MgInH3 (Pm-3m) by DFT-PBE => enthalpy of formation 0.1 eV/atom
VSSe, isolated sheet, 2L, θ = 180°, Se atop V by revPBE => magnetization M 0.2 Bohr magnetons per atom
Ti$_{4}$Al$_{2}$BiSb (Pmm2), m/n superlattice, m = 2, n = 2 by DFT (LDA) => near-Fermi-level density of states (DOS, window half-width ≈ 0.4 eV) 0.772 states/eV per atom
TaNbSb$_{4}$ (P2/m), m/n superlattice, m = 1, n = 1 by r2SCAN+rVV10 => calculated E$_{g}$ 0.0 eV
GeSb$_{2}$S$_{4}$, isolated sheet, two monolayers in the same orientation, sulfur above antimony by rev-vdW-DF2 (remark: doubtful) => work function Φ 4.9 eV
CuAgIn$_{2}$S$_{4}$ (P$\bar{4}$m2), m/n superlattice, m = 2, n = 2 by DFT (LDA) => cell volume per atom 22 Å^3/atom
SiGeO$_{4}$ (Cmmm), m/n superlattice, m = 1, n = 1 by DFT-PBE => ρ 5.136 g/cc, mean nearest-neighbour (NN) spacing 1.824 Å, unit cell dimension a 6.131 Å, b 6.206 Å, unit-cell edge length c 2.799 Å, mean bond length at the Ge site for 6-fold coordination 1.900 Å
Cu$_{3}$TeSe (P4mm), m/n superlattice, m = 1, n = 1 by PBEsol+SOC => near-Fermi-level density of states (DOS, window half-width ≈ 0.4 eV) 0.385 states/eV per atom
In2SbBi (R3m) by PBE+D3 (remark: doubtful: it includes the strain energy of another functional's geometry) => enthalpy of formation 0.0 eV/atom
ordered PbS0.25Se0.25Te0.5 (Pm) by DFT-PBE => cell volume per atom 33 Å^3/atom
cadmium dichloride, isolated sheet, two monolayers in the same orientation, chlorine above cadmium by PBEsol+D3 => calculated smallest direct gap 3.655 eV
Li$_{2}$BSb (Fm$\bar{3}$m) by PET-OMat-S (machine-learned potential) => enthalpy of formation 0.4 eV/atom
MgCdTe2 (P-4m2) by GW (G0W0 from PBEsol) => calculated E$_{g}$ 2.4 eV
Cd$_{2}$SSe (P3m1) by DFT-HSE06 => calculated E$_{g}$ 1.5 eV
BiSbTe$_{3}$, isolated sheet, bilayer, parallel stacking, Te over Te by PBE+D3(BJ) => ionisation energy 4.9 eV
fluorite-type SrCl2 (Fm-3m) by DFT-PBE => unit cell dimension a 7.031 Å, ρ 3.030 g/cc, mean nearest-neighbour (NN) spacing 3.044 Å, mean bond length at the Sr site for 8-fold coordination 3.044 Å; vs experimental value: a = 6.98 Å (C1 (fluorite or antifluorite type)), density 3.052 g/cm³ (fluorite, 300 K, X-ray density)
BaNiPdAs2 (P2/m), 2 + 2 superlattice by DFT-PBEsol => near-Fermi-level density of states (DOS, window half-width ≈ 0.4 eV) 0.653 states/eV per atom
Pd$_{2}$SiGe (Pmc2$_{1}$), m/n superlattice, m = 1, n = 1 by DFT-r2SCAN => cell volume per atom 15 Å^3/atom
indium(II) selenide, isolated sheet, bilayer, parallel stacking, Se over Se by PBEsol+D3(BJ) => electron affinity χ 4.4 eV
Fe$_{2}$CoNiB$_{4}$ (Pmc2$_{1}$), m/n superlattice, m = 2, n = 2 by PET-OMat-S (machine-learned potential) => polycrystalline shear modulus in the Voigt-Reuss-Hill approximation 144.1 GPa, isotropic Young's modulus in the Voigt–Reuss–Hill (VRH) scheme 366.9 GPa
TiTaSi4 (F222) by DFT-PBE => unit cell dimension a 4.817 Å, b 8.339 Å, unit-cell edge length c 8.620 Å, ρ 6.543 g/cc, mean nearest-neighbour (NN) spacing 2.547 Å, mean bond length at the Ti site for 14-fold coordination 2.852 Å
boron monophosphide, isolated sheet, bilayer, 180° twist, B on top of B by revTPSS => electron affinity χ 4.6 eV
Ti$_{2}$PdZn (P4/mmm) by MACE-MPA-0 (machine-learned potential) => cell volume per atom 16 Å^3/atom
sodium monoxide (Fm$\bar{3}$m) by DFT-r2SCAN => enthalpy of formation -1.4 eV/atom; vs experimental value: formation enthalpy -414.22 kJ/mol (298.15 K)